First-principles data

B12PbSn (P4/mmm) / PET-MAD-S 1.6 (machine-learned potential) / volume per atom 10.4 Å3/atom